Simulation summary

formula	symmetry	system	functional	remark	max. displacement of host atoms [Å]
CaFeTeO6	P312	neutral interstitial O (O_i), 27-atom cell	r2SCAN	-	0.230
ordered LaP0.2Sb0.8	I4/mmm	neutral interstitial Sb (Sb_i), 30-atom cell	r2SCAN	-	0.256
BaGa2Si2	Cmcm	neutral O at an interstitial site (O_i), 30-atom cell	r2SCAN	-	0.349
H2CuSeO5	P-1	neutral F at an interstitial site (F_i), 36-atom cell	PBEsol	-	0.973
Mg4CuGa	C2/c	neutral interstitial Mg (Mg_i), 24-atom cell	r2SCAN	doubtful: the result may have an error that comes from the set-up or the analysis	2.258
RbCrCl3	C2/c	neutral H at an interstitial site (H_i), 40-atom cell	r2SCAN	not the ground state	0.853
La4Ge3	I-43d	neutral H at an interstitial site (H_i), 28-atom cell	r2SCAN	-	0.147
NaRuBi2O6	R3	neutral interstitial Na (Na_i), 30-atom cell	r2SCAN	-	0.495
TiWB2	Pmc21	neutral interstitial B (B_i), 32-atom cell	r2SCAN	-	0.299
CsCdN3O6	R3	neutral interstitial N (N_i), 33-atom cell	HSE06	-	1.017
Sc3GeN2	P63/mmc	neutral interstitial N (N_i), 36-atom cell	r2SCAN	-	0.183
Bi2Sb2Se3Te3	C2/m	neutral interstitial Se (Se_i), 30-atom cell	r²SCAN+D3(BJ)	-	0.874
Ta2Mo	P-3m1	neutral C at an interstitial site (C_i), 36-atom cell	r2SCAN	-	0.375
BaFeO6I	P312	neutral interstitial Ba (Ba_i), 27-atom cell	r2SCAN	not the ground state	0.469
Pb3Sn3SSe5	P3m1	neutral Pb vacancy defect (VPb) (site 2 of 3), 36-atom cell	r2SCAN	doubtful: the cells may differ in a second way, such as a distortion that only some of them made, so their differences needn't come from the stated change	0.285
V2AlC MAX phase	P63/mmc	neutral N at an interstitial site (N_i), 32-atom cell	r2SCAN	-	0.151
LaAuOS	Cmme	neutral Au vacancy defect (VAu), 32-atom cell	r2SCAN	-	0.113
Pd12Sn3Bi	P4/mmm	neutral interstitial Pd (Pd_i), 32-atom cell	r2SCAN	-	1.026
W2TiMoTe8	Pmm2	neutral Te interstitial, 24-atom cell	r²SCAN+rVV10	doubtful: a reported test of magnetic order or of stability may not show what is said of it	1.703
ordered ScTe0.25Se0.75	Pmmm	neutral O at an interstitial site (O_i), 32-atom cell	r2SCAN	-	0.579
La2ScPdO6	C2/m	neutral H interstitial, 30-atom cell	r2SCAN	-	0.545
Mg3PtPd2Zn3	P-62m	neutral O at an interstitial site (O_i), 27-atom cell	r2SCAN	-	0.726
YScNb2Ge2	P4mm	neutral H at an interstitial site (H_i), 24-atom cell	r2SCAN	-	0.119
CdIn2GeN4	I-42m	neutral interstitial Cd (Cd_i), 32-atom cell	r2SCAN	-	1.236
Hf4NiAl	I422	neutral Al-on-Ni antisite, 24-atom cell	r2SCAN	-	0.069
Mg2RuFeO6	R3	neutral Li at an interstitial site (Li_i), 40-atom cell	r2SCAN	doubtful	0.285
Ta3TiC3Si	Cm	neutral H at an interstitial site (H_i), 24-atom cell	PBEsol	-	0.323
MgSnO2	Aem2	neutral interstitial O (O_i), 32-atom cell	r²SCAN+D3(BJ)	-	0.515
Nb2RuPd5	Pbam	neutral O at an interstitial site (O_i), 32-atom cell	r2SCAN	-	0.326
Cd2Hg3ZnSe6	P3m1	neutral Li at an interstitial site (Li_i), 36-atom cell	r2SCAN	-	0.465
Pd3NiCu2	P4/mmm	neutral N at an interstitial site (N_i), 24-atom cell	PBEsol	-	0.242
Bi2Se3	R-3c	neutral interstitial Se (Se_i), 30-atom cell	PBEsol	-	1.228